First-principles data

Task: estimate the r2SCAN+rVV10 result for the coincidence interface of Ir(111) with Ta-terminated WC-type TaN(0001) (16:13 surface unit cells, twist angle 13.9°, in-plane strain in TaN of 2.7% and 2.7%) (remark: not checked against measurements; an idealized interface).
Answer: work of separation on the Ir side of the interface, with the Ir interfacial layer left behind 4.63 J/m2

Task: estimate the a collision-limit estimate on r2SCAN-D4//PBE0-D3(BJ) result for the gas-phase reaction IrI2 → IrI + I (remark: not checked against measurements; spin-orbit coupling is treated only roughly).
Answer: upper-limit estimate of log10(k_∞ / s⁻¹) at T = 200 °C -16.5, upper-limit estimate of log10(k_∞ / s⁻¹) at T = 300 °C -10.7 and upper-limit estimate of log10(k_∞ / s⁻¹) at T = 400 °C -6.6

Task: estimate the r2SCAN+rVV10 result for tetrakis(dimethylamido)hafnium adsorbed on a full inhibitor layer of butylphosphonic acid (bound by BuPO3H2 + OH* → PC4H10O3* + H2O; 3.4 per nm²) on OH-terminated amorphous TiO2 (4.1 OH nm⁻²) (1.46 nm² of surface per supercell) (remark: one patch of a glass that a learned potential made).
Answer: nearest molecule-to-inhibitor H-H distance 2.10 Å, height of the precursor Hf atom above the topmost heavy atom of the undisturbed layer 0.3 Å and net Bader charge of the adsorbed molecule 0.03 e

Q: What does r2SCAN+rVV10 give for a full inhibitor layer of imidazole (bound by imidazole → C3H3N2* + ½ H2) on bare W(110) (1.48 nm² cell, 6.1 molecules per nm²)?
A: The work function φ is 1.79 eV.

Q: What does r2SCAN+rVV10 give for the band of the antisymmetric deformation of CH3 bonded to C (mixed with the scissor of CH2 bonded to C and N; antisymmetric deformation of CH3 bonded to N; 10 modes per cell) at the reacting site after the step Hf(NEtMe)4 → Hf(NEtMe)3* + NEtMe* on bare α-quartz SiO2(0001), closed by siloxane bridges (1.4 nm² cell) (remark: the product may have lower forms)?
A: The band composition (share of the assigned motion) is 57 %.

Q: What does unimolecular rate theory on PBE0-D3(BJ) give for gaseous TaI3 (10 Pa in 100 Pa of N2) (remark: the same calculation in ωB97M-V missed its lab check on main-group rates; a ground state's spin is unsure)?
A: The log10 of an upper bound on the total one-step unimolecular decomposition rate in s⁻¹ at 100 °C is -30.0, the log10 of an upper bound on the total one-step unimolecular decomposition rate in s⁻¹ at 200 °C is -21.0, the log10 of an upper bound on the total one-step unimolecular decomposition rate in s⁻¹ at 300 °C is -15.3 and the log10 of an upper bound on the total one-step unimolecular decomposition rate in s⁻¹ at 400 °C is -11.3.

Q: What does ωB97M-V//ωB97X-D3(BJ) give for the gas-phase dissociative electron attachment e⁻ + TiCl3(NEtMe) → TiCl2(NEtMe)⁻ + Cl (remark: not checked against measurements)?
A: The thermodynamic energy threshold E_thr at 0 K is 2.66 eV.

Q: What does B2GP-PLYP-D3(BJ)//ωB97X-D3(BJ) give for the gas-phase dissociative ionization e⁻ + Ni(MeCp)F → Ni(MeCp)⁺ + F + 2 e⁻ (remark: not checked against measurements; a ground state's spin is unsure)?
A: The thermodynamic energy threshold E_thr at 0 K is 11.88 eV.

Q: What does ωB97M-V/SMD//B3LYP-D4 give for the third transition state in the aqueous cleavage of the Si-Ge bond of Si(OSiH3)3-GeH3 (a cluster model of SiGe under its native oxide) by HF (3 further explicit waters, etchant at 1 mol/L, associative path; at this point: H transfer)?
A: The IAO partial charge of the central Si is 2.00 e and the leaving-germanium IAO charge is -0.21 e.

Q: What does transition-state theory with Eckart tunneling on ωB97M-V//ωB97X-D3(BJ) give for the gas-phase ligand exchange HfI4 + SiH2Cl2 → HfClI3 + SiH2ClI (remark: not checked against measurements)?
A: The log10 of the fraction of collisions leading to reaction at 100 °C (high-pressure limit) is -16.5, the log10 of the fraction of collisions leading to reaction at 200 °C (high-pressure limit) is -14.1, the log10 of the fraction of collisions leading to reaction at 300 °C (high-pressure limit) is -12.5 and the log10 of the fraction of collisions leading to reaction at 400 °C (high-pressure limit) is -11.4.

Q: What does PBEsol (partly with r2SCAN force constants) + T-matrix and Boltzmann transport give for a Fe interstitial in 3C-silicon carbide (No. 216) (defects of charge +2 at 1 × 10²⁰ cm⁻³, no scattering by free electrons or holes) (remark: the same calculation in r2SCAN missed its lab check on dopants that give free carriers; the defect's scattering is probably a little low; may not be converged in the phonon mesh)?
A: The lattice thermal conductivity κ_L at 300 K with the defect modeled as a massless force-constant perturbation is 327 W/mK.

Q: What does r2SCAN on HSE06 geometries give for a Ni dopant on a Zn site in zincite (zinc oxide) (charge +1, spin 3/2, about C3v symmetry, nucleus: Zn with 4 O at 1.95 to 2.03 Å, 3.25 Å from the atom with the most spin, mean of 6 alike) (remark: the isotropic part lacks core polarization)?
A: The a_iso(⁶⁷Zn) is -1.28 MHz and the axial hyperfine parameter b(⁶⁷Zn) (where A∥ = a + 2b) is 0.32 MHz.

Task: estimate the r2SCAN result for a Ga atom (neighbours O at 1.83, 1.86 and 1.88 Å; H at 1.57 Å; nearest metal Zn at 2.96 Å; 1.57 Å from the defect) at an O vacancy holding two H (charge +2; as one H on metal and a hydroxyl; the missing O was bonded to 2 Ga and 2 Zn; nearest metals Ga at 1.8 Å, Zn at 2.2 Å, Ga at 2.3 Å, Zn at 2.5 Å and Ga at 3.2 Å) in amorphous Ga-Zn oxide (Ga:Zn = 5:1) (remark: not checked against measurements; a learned potential made the glass; without the cell's charged background, about 0.2 eV higher per unit of positive charge; with the core hole its sign may differ).
Answer: initial-state Ga 1s binding energy relative to the average for gallium in the defect-free film 0.19 eV and Ga 1s binding energy shift without final-state effects, relative to the same atom in the absence of the defect 0.00 eV

Q: What does PBEsol + Boltzmann transport give for the zirconium cobalt silicide ZrCo2Si2 (No. 139) (remark: the same calculation in r2SCAN missed its lab check)?
A: The ρ_ph along the a axis at 373 K is 22.9 μΩ-cm, the electrical resistivity due to phonon scattering at 373 K, current along c is 9.60 μΩ-cm and the phonon-limited electrical resistivity at 373 K, averaged over directions is 15.7 μΩ-cm.

Task: estimate the PBEsol result for Ir (Fm-3m) (in biaxial tension in (100), equal strains in the plane, free along its normal).
Answer: in-plane Cauchy stress (σ_1 + σ_2)/2 under 0.8% biaxial strain 5.35 GPa, in-plane Cauchy stress (σ_1 + σ_2)/2 under 2% biaxial strain 12.6 GPa, in-plane Cauchy stress (σ_1 + σ_2)/2 under 4% biaxial strain 22.7 GPa and in-plane Cauchy stress (σ_1 + σ_2)/2 under 6% biaxial strain 30.3 GPa

Task: estimate the DD-PBE0 result for the N_O defect in a-In-Zn-O (In/Zn = 2/1) (4-fold O site, pre-defect In–O distances 2.05/2.10/2.20/2.34 Å) (remark: a learned potential made the glass; not checked against measurements, and a related check on crystals missed; one site in one model).
Answer: charge-state transition level (+/-) under the CBM 0.00 eV and charge-state transition level (+/-) referenced to the VBM 2.54 eV

Q: What does PBEsol on rescaled r2SCAN geometries give for cleavage on the (111) plane of ZrC (Fm-3m) (cut between atomic planes 1.36 Å apart, with Zr outermost on one side and C on the other) (remark: not checked against measurements; may depend on the slab's thickness; may be of another magnetic state)?
A: The work of cleavage into two relaxed (1×1) surfaces is 9.03 J/m2.

Task: estimate the r2SCAN ΔSCF on r2SCAN+rVV10 geometries result for a C atom (in C4H11NSi; bonded to H, N and C) of the adsorbed product of the step N-SiH2(NEt2)* + H → N-SiH2(NEtCHMe)* + H2 (earlier: SiH2(NEt2)2 binds at N-H and loses NEt2 as HNEt2) on NH2/NH-terminated β-Si3N4(0001) with 6.0 NH2 nm⁻² and 6.0 NH nm⁻² (surface coverage 0.67 nm⁻²) (remark: its lab check passed, but had no case like this; the product may have lower forms; about the mean of a spin-split line).
Answer: BE(C 1s) relative to E_vac of the surface prior to adsorption (single-line experimental calibration) 289.12 eV

Q: What does ωB97X-D3(BJ) give for the transition state of the gas-phase silylation Ir(Me-amd)(CO)2 + SiH4 → Ir(SiH3)(CO)2 + HMe-amd (singlet path, step 2 of 2; HMe-amd: N,N'-dimethylacetamidine, Me-amd: N,N'-dimethylacetamidinate)?
A: The d(Ir–N) for the bond broken by the reaction is 2.05 Å, the iridium-nitrogen bond order from Mayer analysis for the bond that the reaction breaks is 0.58, the d(H–Si) for the bond broken by the reaction is 2.03 Å, the hydrogen-silicon bond order from Mayer analysis for the bond that the reaction breaks is 0.21, the r_Ir–Si (bond formed during the reaction) is 2.35 Å and the Mayer bond order of the Ir–Si bond formed in the reaction is 0.93.

Q: What does DD-PBE0 give for V_O defect in amorphous InGaZnO4 generated with a cooling rate of 270 K/ps (168-atom supercell, sample 7) (remark: a learned potential made the glass; not checked against measurements; corrected for the glass's own relaxation)?
A: The +2/0 transition level depth below the conduction band edge, from the global-minimum site of each charge state is 0.15 eV.

Task: estimate the ωB97X-D3(BJ) result for gaseous SiHBr2I (name: dibromoiodosilane).
Answer: zero-point energy 0.342 eV, smallest harmonic wavenumber 92 cm⁻¹ and highest normal-mode frequency (harmonic) 2318 cm⁻¹

Q: What does ωB97M-V/C-PCM//B3LYP-D4 give for the Ge-Si bond-breaking step in wet etching of SiGe (modeled by the Ge(GeH3)2(OH)-SiH3 cluster) by liquid water (pure water, 3 explicit water molecules added, direct reaction, no adduct formed) (remark: this method missed its lab check; ωB97M-V's barriers for Ge and SiGe are far above those from measured etch rates)?
A: The overall free-energy barrier ΔG‡ (25 °C, largest climb from the reactants or any earlier minimum) is 174.5 kJ mol⁻¹ and the base-10 logarithm of the per-bond Eyring rate (s⁻¹) in neat water at 25 °C is -17.8.

Task: estimate the harmonic transition-state theory on optB88-vdW//rev-vdW-DF2 result for the reaction Al(CH3CH(CH3)O)* → Al* + CH3CH(CH3)O* on Al-terminated γ-TiAl(110) (remark: the same calculation in rev-vdW-DF2 missed its lab check on barriers; the saddle has no imaginary mode on a rigid slab).
Answer: log10 of the forward rate constant in s⁻¹ at 200 °C 4.4, log10 of the forward rate constant in s⁻¹ at 300 °C 5.7, log10 of the forward rate constant in s⁻¹ at 400 °C 6.6 and log10 of the site-normalized backward rate constant in s⁻¹ at unit coverages, 300 °C 9.3

Q: What does r2SCAN-D4//ωB97X-D3(BJ) give for the gas-phase abstraction MoOCl4 + CH3 → MoOCl3 + CH3Cl (remark: the same calculation in ωB97M-V missed its lab check on activation energies)?
A: The Δ‡H at 298 K (doublet PES, referenced to separated reactants) is -18.9 kJ mol⁻¹.

Task: estimate the r2SCAN on r2SCAN+rVV10 geometries result for a surface Zr atom (bonded to 7 O, and to F of the adsorbate; 0.9 Å below the adsorbate-free surface's top heavy atom) beside reacted XeF2 (split into Xe (with no bond to the surface) and 2 × F (on Zr)) on hydroxylated monoclinic ZrO2(-111), with 4.5 bridging OH per nm² (coverage 0.75 per nm²) (remark: other products may be lower).
Answer: ground-state Bader charge of Zr 2.71 e and Bader charge of Zr with the core hole (hole charge included) 2.77 e

Task: estimate the B2GP-PLYP-D3(BJ)//ωB97X-D3(BJ) result for gaseous SbBr2(NH2) (name: amidodibromoantimony) (remark: not checked against measurements).
Answer: vertical ionisation energy (VIE) 9.74 eV, ionization energy (adiabatic) 9.17 eV, vertical electron affinity (VEA) 0.28 eV, adiabatic electron affinity 1.78 eV and negative-ion vertical detachment energy 2.89 eV

Task: estimate the PBEsol result for an extra H atom at an interstitial site in a stack of monoclinic HfO2(010) between TiN(001) electrodes (distance to the outermost electrode plane 1.7 Å, interface 1, sheet density 9.4×10¹³ cm⁻²) (remark: one site in one model; includes another atom's leaving its site).
Answer: number of electrons transferred from the defect to the electrode (Bader) -0.31 and hydrogen Bader charge -0.59 e

Task: estimate the r2SCAN result for an O atom (bonded to 2 In and 2 Ga; to 1 In and 2 Ga without the defect; 2.84 Å from the defect) at an O vacancy (charge 0; the missing O was bonded to 3 In and 1 Ga; nearest metals Ga at 1.5 Å, In at 1.8 Å, In at 2.4 Å, In at 3.3 Å and Ga at 3.3 Å) in indium gallium oxide (amorphous, 3 In per 1 Ga) (remark: such values missed their lab check; a learned potential made the glass).
Answer: ¹⁷O QCC (C_Q) 3.58 MHz and quadrupolar asymmetry 0.30

Task: estimate the r2SCAN-D4//PBE0-D3(BJ) result for the gas-phase reaction CuCl(py) → CuCl + pyridine (py: pyridine) (remark: this method missed its lab check).
Answer: bond dissociation enthalpy at 298 K 212.6 kJ mol⁻¹

Q: What does HISS + one-dimensional multiphonon theory with HSE06 coupling give for substitutional Te next to a lattice vacancy in diamond cubic silicon (net spin moment: 1 μB for charge +1, 2 μB for charge 0) (remark: the spin is unsure; the carrier changes its orbital on the way; from an extrapolated curve; other routes probably dominate; such values missed their lab check badly, and real capture can be far faster)?
A: The direct multiphonon-emission cross section for conduction-band electron capture at 300 K, q = +1 is 6.3e-18 cm².

Task: estimate the TASK result for near-interfacial V_O in a stack of nitrided SiO2 on the polar basal planes of 4H-SiC (4.3 Å inside amorphous SiO2 from interface 2 between nitrided SiO2 and the (000-1) C face of 4H-SiC, 2-fold Si-coordinated site) (remark: one site in one model; not converged with the cell's size; the same calculation in HSE06 missed its lab check).
Answer: effective Hubbard correlation energy U of the defect at charge +1 -1.39 eV

Q: What does r2SCAN give for the bcc Mo(110) / 9 atomic planes of O-terminated monoclinic MoO2(010) / hcp Ru(0001) junction (listed from the bottom up, matched at 23:6:27 surface cells, strained by up to 4%, each crystal's close-packed rows turned from the last one's by 5° then 24°) (remark: an idealized interface; a layer is distorted or partly rebuilt; a lower structure may exist)?
A: The spacing between the last plane of the lower Mo and the terminal MoO2 plane is 1.51 Å, the closest Mo-O approach between the lower Mo and the MoO2 is 1.99 Å and the shortest Mo-Mo distance (between the lower Mo and the MoO2) is 2.56 Å.